DFT results

## delafossite CuEuO2
r2SCAN+U results
resistivity times mean free path along worst axis: 342 ×10⁻¹⁶ Ω m²
spin polarisation of current: 100 %